A periodically ordered alloy containing 1 C_Al per 8 Al lattice sites in AlN in P63mc (hexagonal wurtzite, P3m1-symmetric Al7CN8 cell with no net charge, stretched along [0001], free of lateral and shear stress) was studied in r²SCAN (remark: run without spin, though a magnetic state lies lower at the highest stress), where its true tensile stress σ at ε = 1% equals 3.11 GPa, its true tensile stress σ at ε = 2.5% equals 7.98 GPa, its true tensile stress σ at ε = 5% equals 16.2 GPa, its true tensile stress σ at ε = 6.2% equals 20.0 GPa, its true tensile stress σ at ε = 7.5% equals 23.5 GPa and its true tensile stress σ at ε = 8.1% equals 24.9 GPa. Within PBEsol, LiTaO3 in R3c (LiNbO3-type structure, in tension along [10-11], other stresses relaxed) is found to have a true tensile stress σ at ε = 8.5% of 12.4 GPa and a true tensile stress σ at ε = 10% of 12.2 GPa. C in Fd-3m (uniaxial tension along [111] superimposed on a constant hydrostatic pressure of 4 GPa, other stress components relaxed, stress and strain relative to the hydrostatic state) was studied in RPBE, where its true tensile stress σ at ε = 13.1% equals 82.8 GPa, its true tensile stress σ at ε = 13.8% equals 82.0 GPa, its true tensile stress σ at ε = 14.4% equals 81.2 GPa and its true tensile stress σ at ε = 15% equals 73.5 GPa. A periodically ordered alloy containing 1 Be_Ga per 8 Ga lattice sites in GaN in P63mc (hexagonal wurtzite, P3m1-symmetric Ga7BeN8 cell with no net charge, stretched along [0001], free of lateral and shear stress) was studied in RPBE (remark: past the peak, where the crystal may have given way), where its true tensile stress σ at ε = 8.8% equals 16.5 GPa.